First-principles data

We ran LAK on r²SCAN geometries on an O atom (bonded to 2 In and 1 Zn at 1.88 to 2.05 Å) in a-InGaZnO4 (cooling rate 3 K/ps) (defect-free, quenched sample 4) (remark: such values missed their lab check; a learned potential made the glass) and found that its ¹⁷O quadrupolar coupling constant C_Q is 4.70 MHz.
When an aluminum-on-germanium substitution in rutile germania (P4_2/mnm) is calculated with DD-RSH-CAM (remark: a lower state may be missing; this method missed its lab check on levels), the ZPL (e⁻ capture at q = 0) is 3.80 eV, the Franck–Condon shift for electron capture at charge 0 is 1.58 eV, the average phonon energy for electron capture in charge state 0 is 63 meV, the Huang–Rhys factor S (lower bound, electron capture, q = 0) is 25.2, the classical CC-diagram barrier to nonradiative electron trapping by a defect of charge 0 is 0.78 eV and the peak emission energy E_em for electron capture at charge 0 (if radiative) is 2.22 eV.
When the Σ5 (310)[001] symmetric tilt grain boundary in rock-salt HfN is calculated with r²SCAN (remark: not checked against measurements), the bulk cleavage energy on the grain boundary planes is 4.20 J m⁻².
When substitutional F_O defect at the (100) 180° domain wall of Pca2_1 Hf0.5Zr0.5O2 (with the tetragonal pattern reversed and the polar layers in register, cations ordered in planes that alternate along c, charge +1, defect at (0.25, 0.75, 0.25) of the non-polar parent's cell, 3-fold O site, one defect per 51 Å² of wall, wall moving with oxygen crossing the cation plane) is calculated with PBEsol on r²SCAN+rVV10 geometries (remark: not checked against measurements), the clean-wall barrier for an equal wall area is 0.116 eV.
We ran HISS on a near-interface Ga dangling bond backed by three N, Si3N4 on the polar faces of GaN (0.6 Å into the GaN from interface 1, the Ga face, (0001), of GaN against Si3N4) (remark: one site in one model; a metastable level in HSE06; the defect moves or rebonds away from this site; the same calculation in HSE06 failed its lab check on Si and SiC) and found that its thermodynamic charge-state transition energy (0/-1) from the valence band top of GaN is 2.69 eV.
When a Zn atom (bonded to 5 O; to 4 O without the defect; 3.27 Å from the defect) at interstitial H (charge -1; as H on metal; nearest metals Zn at 1.6 Å, In at 2.3 Å, In at 2.5 Å, Zn at 2.8 Å and In at 3.1 Å) in a-In-Zn-O (cation ratio In:Zn = 1:2) is calculated with r²SCAN (remark: such values missed their lab check; a learned potential made the glass; the structure isn't a minimum in HSE06; usually not the lowest form at this charge; includes a lasting rearrangement of the glass), the C_Q(⁶⁷Zn) is 11.5 MHz and the asymmetry parameter η of the electric field gradient tensor is 0.79.
When Er-substituted polar orthorhombic HfO2 with Er on 12.5% of cation sites and 3.12% of the O sites vacant to compensate it (stress-free, one quasi-random Hf28Er4O62 cell) is calculated with LDA (remark: not checked against measurements), the mean high-frequency relative permittivity is 5.01.
When Ta on Al's site in zinc-blende AlAs (F-43m) (with the pure elements as reservoirs) is calculated with HSE06 (remark: a hybrid suits this metal reservoir poorly; not checked against measurements), the formation energy with the Fermi level at midgap is 2.81 eV, the most stable charge state with the Fermi level at midgap is 0.00 e, the formation energy in the +2 charge state with the Fermi level at the valence band maximum is 1.36 eV, the formation energy in the +1 charge state with the Fermi level at the valence band maximum is 1.79 eV and the formation energy in the 0 charge state with the Fermi level at the valence band maximum is 2.81 eV.
We ran r²SCAN on the F-43m InP host with bismuth incorporated at 1.56% of the phosphorus lattice positions (3.1×10²⁰ cm⁻³) (periodic array of neutral dopants, at the undoped r2SCAN+rVV10 lattice, no spin-orbit coupling) (remark: not checked against measurements) and found that its shift of the valence band maximum on doping, referenced to the host atomic cores is 0.077 eV, its remaining spectral weight at the top of the valence band is 86 %, its Bi character of the VBM is 7.9 %, its doping-induced conduction band edge shift (aligned at the host cores) is 0.007 eV, its spectral weight retained by the conduction band edge is 99 % and its bismuth character of the conduction band edge is 0.4 %.
When an O atom (bonded to 4 Zn; 3.03 Å from the defect) at an O vacancy holding two H (charge +2; as one H on metal and a hydroxyl; the missing O was bonded to 1 Ga and 3 Zn; nearest metals Ga at 1.7 Å, Zn at 2.0 Å, Zn at 2.1 Å, Zn at 2.4 Å and Ga at 3.3 Å) in In-Ga-Zn oxide (amorphous, 1:3:6 metal atomic ratio) is calculated with r²SCAN (remark: not checked against measurements; a learned potential made the glass; includes a lasting rearrangement of the glass; without the cell's charged background, about 0.2 eV higher per unit of positive charge; with the core hole its sign may differ), the initial-state O 1s core-level binding energy shift relative to the O average in the defect-free film is 0.05 eV and the initial-state oxygen 1s core-electron binding energy minus that of the same atom without the defect is 0.26 eV.
We ran r²SCAN on r²SCAN+rVV10 geometries on one triplet O2 molecule in PSG with a cation fraction P/(P + Si) of 1/9 (model Si32P4O74) (remark: not checked against measurements; the glass is a bond-switching model; the search can miss sites where the gas takes an electron or reacts) and found that its median E_a for permeation (highest transition state on the easiest route through the glass vs. the free gas, n = 5 cells) is 0.79 eV and its median diffusion barrier over 5 cells (highest point on the lowest-barrier path through the glass, relative to the lowest-energy site) is 0.87 eV.
When a carbon-vacancy complex in diamond cubic silicon (charge +1, spin 1/2, about C3v symmetry, nucleus: Si with 1 C at 1.91 Å and 3 Si at 2.38 to 2.41 Å, 1.91 Å from the atom with the most spin, mean of 3 alike) is calculated with PBEsol on HSE06 geometries (remark: sensitive to the k-mesh; the isotropic part lacks core polarization), the isotropic hyperfine interaction with the ²⁹Si nucleus is 12.7 MHz and the anisotropic ²⁹Si hyperfine constant b (A∥ = a + 2b) is -0.47 MHz.
When the bond scission of adsorbed NHN that gives NH* and N* on molybdenum (111) is calculated with optB88-vdW//rev-vdW-DF2 (remark: not checked against measurements), the reaction energy at infinite separation of the adsorbed species is -1.96 eV.
We ran PBEsol ΔSCF on HSE06 geometries on an O atom (bonded to 2 Si at 1.61 to 1.62 Å with an angle of 136°; 2.1 Å from the defect's centre; 0.3 Å into the Si from the interface) at a regular Si-Si bond with added Cl (charge +1; 1.5 Å into the Si from the interface) in a stack of SiO2/Si(001) stack (structure 2) (remark: atoms' shifts narrowly missed their lab check; one small model of the interface; the named bond stays whole, and another breaks) and found that its O 1s core-level shift (CLS) referenced to the same atom in the defect-free cell is 0.53 eV, its contribution of initial-state effects to the oxygen 1s XPS shift compared with the same atom without the defect is 0.73 eV and its contribution of final-state screening to the oxygen 1s XPS shift compared with the same atom without the defect is -0.20 eV.
We ran ωB97M(2)//PBE0-D3(BJ) on the gas-phase reaction Co(MeCp)(chd) + H2 → CoH(chd) + MeCpH (chd: 1,3-cyclohexadiene) (remark: not checked against measurements; the saddle lies below the separated products; the products need a change of spin; oxidative addition wasn't searched) and found that its ΔH‡ (298 K), one step, relative to separated reactants is 207.1 kJ/mol.
When F on O's site in hexagonal La2O3 (P-3m1) (in its lowest form at each charge) is calculated with DD-r²SCAN (remark: not checked against measurements), the algebraically smallest eigenvalue of P_ij, the elastic dipole tensor, in the +1 charge state with E_F at the valence-band edge (positive if the crystal expands) is 1.3 eV, the second-largest principal value of the elastic dipole tensor P_ij at q = +1 with the Fermi level at the valence band edge (positive sign for expansion) is 2.4 eV and the largest eigenvalue of the defect force-dipole tensor at charge +1, with the Fermi level at the valence band edge (positive when the defect expands the lattice) is 2.4 eV.
We ran HSE06 (partly with r²SCAN force constants) + T-matrix and Boltzmann transport on a lanthanum-on-aluminum substitution in alpha-aluminum oxide (neutral, La relaxed off the site, 1e20 defects/cm³) (remark: the same calculation in r2SCAN missed its lab check) and found that its mean phonon-defect scattering rate τ⁻¹ at a frequency of 2 THz is 2.9 ns⁻¹, its mean phonon-defect scattering rate τ⁻¹ at a frequency of 3 THz is 51 ns⁻¹, its mean phonon-defect scattering rate τ⁻¹ at a frequency of 4 THz is 340 ns⁻¹, its mean phonon-defect scattering rate τ⁻¹ at a frequency of 6 THz is 140 ns⁻¹, its mean phonon-defect scattering rate τ⁻¹ at a frequency of 8 THz is 160 ns⁻¹ and its mean phonon-defect scattering rate τ⁻¹ at a frequency of 12 THz is 230 ns⁻¹.
When Ga2O3 in the amorphous state (defect-free, quenched sample 4) is calculated with HSE06 ΔSCF on r²SCAN geometries (remark: such values missed their lab check; a learned potential made the glass), the change in the mean core-level separation E_b(O 1s) − E_b(Ga 2p) compared with the β-Ga2O3 crystal is -0.12 eV.
When an aluminum-on-scandium substitution in cubic scandia (Ia-3) (in its lowest form at each charge) is calculated with HSE06 (remark: the supercell may bias an open shell's anisotropy; not checked against measurements), the minimum dE_f/dε over defect orientations for biaxial tensile strain in the (001) plane, q = +1, E_F at the VBM is 48 meV/%, the biaxial strain coefficient of the defect formation energy ((001) plane, tensile positive), highest value over all orientations, charge state +1, Fermi energy at the valence-band edge is 105 meV/%, the strain derivative of the defect formation energy for uniaxial stress along [110] (tensile strain positive), charge state +1, E_F at the VBM, minimum over defect orientations is 8 meV/% and the upper limit over orientations of the formation energy vs. tensile strain slope, uniaxial stress along [110], charge +1, Fermi energy at the valence band edge is 47 meV/%.
We ran r²SCAN on C on Si's site next to Ga on Si's site in α-quartz SiO2 (P3221) (charge 0, C1 symmetry, local vibrational mode: the 2nd highest of 2) (remark: its lab check passed, but had no case like this) and found that its ¹²C→¹³C isotope shift of the harmonic frequency for the defect's C atom is -33.3 cm^-1 and its ¹⁶O → ¹⁸O isotope shift of the harmonic frequency for an O atom 1.30 Å from the defect C atom is -13.1 cm^-1.
We ran rev-vdW-DF2 on BN adsorbed on Si-terminated NiSi2(111) and found that its shortest B-Si distance (adsorbate B, surface Si) is 1.98 angstrom, its shortest B-Ni distance (adsorbate B, surface Ni) is 2.21 angstrom, its shortest N-Si distance (adsorbate N, surface Si) is 1.75 angstrom and its B–N bond distance in the adsorbate is 1.31 angstrom.
When pseudomorphic Ta on W(110) is calculated with r²SCAN+rVV10, the epitaxial strain vs. relaxed bcc (110) of the film material (tension > 0) is -4.0 %.
When a C atom (bonded to 3 H and N; one of 8 alike) of gaseous tetrakis(dimethylamido)hafnium (Hf(NMe2)4) (isolated molecule) is calculated with r²SCAN ΔSCF on r²SCAN+rVV10 geometries (remark: its lab check passed, but lacked some of these elements), the E_B(C 1s) (E_vac = 0, calibrated to one experimental line) is 290.85 eV, the ΔBE(C 1s) vs. gas-phase CH4 (reference C bonded to 4 H) is 0.01 eV, the C 1s binding-energy shift excluding final-state relaxation, relative to C coordinated to 4 H in gaseous CH4 is 0.89 eV and the screening contribution to the C 1s binding energy shift with respect to C bound to 4 H atoms in gaseous CH4 is -0.88 eV.
We ran a collision-limit estimate on ωB97M-V//PBE0-D3(BJ) with Lindemann falloff on the gas-phase reaction CH3CHO → CH3 + HCO (remark: not checked against measurements) and found that its log10 of an upper bound on the rate constant in s⁻¹ at 300 °C, in 100 Pa of N2 is -16.1.
We ran HSE06 ΔSCF on a Si atom (bonded to 1 H at 1.46 Å and 3 O at 1.61 to 1.64 Å; bonded to the added H; 5.1 Å into the amorphous SiO2 from the interface at the Si face (0001) of 4H-SiC) at interstitial H (charge -1; 5.3 Å into the amorphous SiO2 from the interface at the Si face (0001) of 4H-SiC) in a stack of nitrogen-containing SiO2 on the ±(0001) surfaces of 4H-SiC (remark: atoms' shifts narrowly missed their lab check; one small model of the interface; atoms move off their sites; the frozen core made Si's shifts 12% too large in test molecules; includes this model's interface dipole) and found that its Si 2p core-level shift relative to the mean binding energy inside defect-free 4H-SiC is 0.96 eV.
When interstitial B in zinc-blende SiGe (F-43m) (an ordered alloy, net spin 0 μB at charge +1 and 1 μB at charge 0, in a metastable form at charge +1) is calculated with HSE06 (remark: one charge is never the lowest (negative U); such values missed their lab check), the Franck–Condon energy E_FC in final charge state +1, from the ground-state geometry of initial charge state 0 is 0.25 eV, the Huang–Rhys factor for lattice relaxation after the charge-state change 0 → +1, evaluated in charge state +1 is 18, the accepting-mode phonon energy ħΩ for charge state +1, along the +1/0 configuration coordinate is 14 meV, the Franck–Condon energy E_FC in final charge state 0, from the ground-state geometry of initial charge state +1 is 0.09 eV, the Huang–Rhys factor for lattice relaxation after the charge-state change +1 → 0, evaluated in charge state 0 is 7.7 and the accepting-mode phonon energy ħΩ for charge state 0, along the +1/0 configuration coordinate is 11 meV.
We ran HSE06 ΔSCF on r²SCAN geometries on a Ga atom (with a share of the trapped electrons; neighbours O at 1.83, 1.93 and 2.08 Å; nearest metal In at 2.61 Å; 4.43 Å from the defect) at interstitial H (charge -1; as a hydroxyl; nearest metals Ga at 2.3 Å, In at 2.6 Å, In at 2.7 Å, Ga at 2.7 Å and In at 2.9 Å) in In-Ga-Zn oxide (amorphous, 2:2:1 metal atomic ratio) (remark: not checked against measurements; a learned potential made the glass; the structure isn't a minimum in HSE06; metals trap two of the electrons, and in HSE06 such forms are almost never as stable as charge +1; without the cell's charged background, about 0.2 eV higher per unit of positive charge) and found that its Ga 2p XPS binding energy shift vs. the mean over Ga atoms in the defect-free film is -0.45 eV.
When the gas-phase insertion TiCpCl3 + SiCl2 → Ti(SiCl3)CpCl2 is calculated with ωB97X-D3(BJ), the internuclear separation of the reacting Ti–Cl bond in the first reactant is 2.21 angstrom, the Mayer's bond order for the reacting titanium-chlorine bond in the first-listed reactant is 1.14 and the Hirshfeld atomic charge on titanium in reactant 1 is 0.35 e.
We ran RPBE//rev-vdW-DF2 on an atomic F adlayer on N-terminated ε-TaN(10-11) (1.12 nm² cell) (remark: not checked against measurements; the surface itself rearranges; at best metastable in rev-vdW-DF2; lies above a mixture of thinner and denser layers in rev-vdW-DF2; may be far too high, as forms that rebuild the surface were set aside) and found that its average formation energy per adsorbed species at 18.8 per square nanometre, relative to F2 in the gas phase is -3.13 eV.
We ran DD-PBE0 on HSE06 geometries on an interstitial cobalt atom in wurtzite gallium nitride (charge +2, spin 3/2, about C3v symmetry) and found that its total spin-up minus spin-down population of the Co atoms is 2.47 electrons, its total spin-up minus spin-down population of the Ga atoms is 0.05 electrons and its total spin-up minus spin-down population of the N atoms is 0.48 electrons.
When 4H-SiC (P63mc) with N on 2.78% of the Si sites (1.3×10²¹ cm⁻³) (periodic array of neutral dopants, site beside 4 C (quasi-cubic), at the undoped r2SCAN lattice, site symmetry m, no spin-orbit coupling) is calculated with r²SCAN (remark: not checked against measurements; another form is close in energy, and other methods may prefer it), the total spin moment per impurity is 1 Bohr magnetons, the magnetic moment of the nitrogen atom is 0.23 Bohr magnetons and the local magnetic moment on the neighbors of N is 0.27 Bohr magnetons.
When an interstitial fluorine atom in ZrN (zirconium nitride) (Fm-3m) (most stable site, F next to 4 Zr and 4 N) is calculated with r²SCAN, the QTAIM atomic charge q(F) is -0.82 e and the QTAIM atomic basin volume of F is 7.1 Å³.